First-principles data

We ran HSE on RhRb₃F₇ in Cm, monoclinic and found that its calculated band gap is 2.3 eV. When TiRbCs₂Cl₆ in C2/m, monoclinic is calculated with r²SCAN+U+rVV10, the calculated band gap is 1.7 eV.